DFT results

Task: estimate the hybrid DFT (HSE06) result for O on N's site next to Ti on Al's site in wurtzite AlN [P63mc] (charge 0, spin 1, about Cs symmetry, nucleus: Al with 4 N at 1.84 to 1.90 Å, 3.16 Å from the atom with the most spin, mean of 2 alike) (remark: the isotropic part lacks core polarization).
Answer: ²⁷Al principal hyperfine constant A_ii (smallest in magnitude) 10.9 MHz, ²⁷Al principal hyperfine constant A_ii (middle in magnitude) 11.3 MHz and ²⁷Al principal hyperfine constant A_ii (largest in magnitude) 13.8 MHz